{"formula": "NbCuK2Se4", "sg": "Fddd", "xc": "rev-vdW-DF2", "calculated band-gap energy [eV]": 1.67}